Simulation summary

Formula & Symmetry & System & Functional & Largest shift of a host atom [Å] \\
\hline
Ba$_{4}$NiSbO$_{8}$ & Cmmm & neutral Ba self-interstitial (Ba$_\text{i}$), 28-atom cell & DFT (r2SCAN) & 0.648 \\